Simulation summary

compound & symmetry & case & theory & remark & result & measured \\
\hline
CO$_{2}$ & C2 & - & HSE06 & - & theoretical band gap 10.04 eV & - \\
SbSeCl & C2/m & nanosheet, 4 layers & HSE06+D3 & - & theoretical smallest valence-to-conduction band gap at the same k-point 1.759 eV & - \\
ordered Ge$_{0.5}$Si$_{6.5}$C & Cm & neutral silicon monovacancy (V$_\text{Si}$) (site 3 of 10), 32-atom cell, from the pure elements & r2SCAN & - & defect formation enthalpy ΔH$_{f}$ 1.75 eV & - \\
Mn2Ga2AlIn & Amm2 & - & PBEsol & - & atomic volume 16.6 Å³ per atom & - \\
SrLaAuIn & F$\bar{4}$3m & neutral lanthanum antisite on the indium site (La$_\text{In}$), 32-atom cell, from the pure elements & r²SCAN+SOC & doubtful: it includes the strain energy of another functional's geometry & defect formation enthalpy ΔH$_{f}$ 2.03 eV & - \\
Ti$_{2}$Ru$_{3}$Ga & P$\bar{3}$m1 & indium at the gallium position (In$_\text{Ga}$), 1 in 6 & LDA & - & density of states within about 0.4 eV of the Fermi energy 0.588 states/eV per atom & - \\
MgYPd & P-62m & (10-10) surface, 19.2 Å film & HSE06 & - & E$_{vac}$ − E$_{F}$ 3.03 eV & - \\
MgCoZn$_{11}$ & P$\bar{1}$ & neutral zinc monovacancy (V$_\text{Zn}$) (next to 2 Co and 8 Zn), 26-atom cell & HSE06 & - & density of states within about 0.4 eV of the Fermi energy 0.255 states/eV per atom & - \\
ordered Zr$_{0.5}$Ti$_{0.5}$I$_{2}$ & - & nanosheet & HSE06 & - & electron affinity χ 3.87 eV & - \\
Zn$_{2}$In$_{2}$S$_{5}$ & R3m & - & rev-vdW-DF2 & doubtful: the gap is so narrow that the bands may be crossed or inverted & theoretical smallest valence-to-conduction band gap at the same k-point 0.039 eV & band gap = 2.62 eV (IIIa, 300 K, direct, E perpendicular to c, reflection) \\
GeC$_{2}$Sn$_{3}$Si$_{2}$ & P1 & - & TPSSh & - & theoretical band gap 0.85 eV & - \\
PtSe$_{2}$ & R$\bar{3}$m & nanosheet, 2 layers & rev-vdW-DF2 & - & electron affinity χ 4.76 eV & - \\
ZrVAg & P4/nmm & (100) surface, 10.7 Å film & r2SCAN & - & avg. NN distance r$_{NN}$ 2.704 angstrom; film thickness (nucleus to nucleus) 9.186 angstrom; minimum distance between any two atoms 2.391 angstrom & - \\
Hf$_{2}$Mn$_{3}$Fe & R$\bar{3}$m & neutral manganese antisite on the iron site (Mn$_\text{Fe}$), 24-atom cell & PBEsol & doubtful: the average over energy may be far from the value at the Fermi level itself, and can even change the other way & density of states within about 0.4 eV of the Fermi energy 1.111 states/eV per atom & - \\
Cr & Pm-3n & V substituting for Cr (14-fold site), 1 in 32 & r2SCAN & - & ΔE$_{sub}$ -0.15 eV & - \\
CuIn2Se3Cl & Cm & (010) surface, 4.1 Å film & HSE06 & - & specific surface energy 0.32 J/m^2 & - \\
Pd6Au2Ag & C2/m & neutral Ag vacancy, 36-atom cell & r²SCAN+SOC & - & density of states within about 0.4 eV of the Fermi energy 1.206 states/eV per atom & - \\
YNi$_{4}$GaAl$_{2}$ & R$\bar{3}$m & - & N12 & doubtful: the average over energy may be far from the value at the Fermi level itself, and can even change the other way & density of states within about 0.4 eV of the Fermi energy 0.534 states/eV per atom & - \\
Hf$_{3}$N$_{2}$ & R$\bar{3}$c & - & PBEsol & - & theoretical band gap 0.00 eV & - \\
PdPtGe$_{2}$S$_{8}$ & C2/m & - & HSE06+D3 & - & atomic volume 19.3 Å³ per atom & - \\
HfTi$_{2}$Te$_{6}$ & P$\bar{3}$1c & - & r²SCAN+D3(BJ) & - & density of states within about 0.4 eV of the Fermi energy 0.442 states/eV per atom & - \\
(100) ordered Hg$_{0.6}$Zn$_{0.4}$Te surface & Imm2 & 8.9 Å film & HSE06 & - & electron affinity χ 3.81 eV & - \\
ZnAl$_{2}$SnO$_{6}$ & R3 & - & HSE06 & - & a-axis length 5.016 angstrom; unit-cell edge length c 13.37 angstrom & - \\
Rb$_{3}$WO$_{3}$F$_{3}$ & R3 & nitrogen at the oxygen position (N$_\text{O}$), 1 in 9 & PBE0 & - & theoretical HOMO-LUMO gap 2.898 eV; total magnetic moment per cell 1 μ_B & - \\